Computed values

Zr4Pd2Bi3Sb3 (zirconium palladium bismuth antimonide) (#42) by PBEsol -> ΔH_f -0.5 eV/atom